Simulation summary

According to DFT (LDA), a 2D form of GaInSeTe in P3m1 (2 layers) (remark: doubtful) has a valence band maximum below the vacuum level of 5.30 eV.
At the SevenNet-0 (machine-learned potential) level, the (110) surface of RuRhAl2 in P4/mmm (10.6 Å film) shows an E_surf of 2.15 J/m².